{"formula": "antipolar Pbca HfO2 (100) slab in vacuum (6 cation layers)", "case": "indexed in a 10.0 × 5.2 × 5.0 Å basis, double-sided H2O adsorption, 3 per side per 26 Å² cell", "xc": "r2SCAN+rVV10", "remark": "not checked against measurements", "mean bond length in cation layer 1 (counted from the surface, mean of both faces) [Å]": 2.122, "mean bond length in cation layer 2 (counted from the surface, mean of both faces) [Å]": 2.132, "mean bond length in cation layer 3 (counted from the surface, mean of both faces) [Å]": 2.132}
{"formula": "slab model of the monoclinic Hf0.5Zr0.5O2 (111) surface (P21/c, free-standing, 2 cation layers)", "case": "Hf and Zr alternating plane by plane, 4 surface O swapped for 2 F apiece on each side of a cell of area 49 Å²", "xc": "r2SCAN+rVV10", "remark": "not checked against measurements; it may have no barrier to the lower form; only metastable", "mean bond length in cation layer 1 (counted from the face with the higher vacuum level) [Å]": 2.082, "mean bond length in cation layer 2 (counted from the face with the higher vacuum level) [Å]": 2.082}
{"formula": "a free-standing (100) film of 3 cation layers cut from rutile (P42/mnm) SnO2", "case": "bare", "xc": "r2SCAN+rVV10", "remark": "not checked against measurements", "mean bond length in cation layer 1 (counted from the surface, mean of both faces) [Å]": 2.047, "mean bond length in cation layer 2 (counted from the surface, mean of both faces) [Å]": 2.061}
{"formula": "a free-standing (011) film of 7 cation layers cut from polar orthorhombic (Pca21) ZrO2", "case": "polar axis c, bare", "xc": "r2SCAN+rVV10", "remark": "not checked against measurements; it may have no barrier to the lower form; only metastable", "mean bond length in cation layer 1 (counted from the polarization's positive face) [Å]": 2.086, "mean bond length in cation layer 2 (counted from the polarization's positive face) [Å]": 2.153, "mean bond length in cation layer 3 (counted from the polarization's positive face) [Å]": 2.119, "mean bond length in cation layer 4 (counted from the polarization's positive face) [Å]": 2.133, "mean bond length in cation layer 5 (counted from the polarization's positive face) [Å]": 2.132, "mean bond length in cation layer 6 (counted from the polarization's positive face) [Å]": 2.138}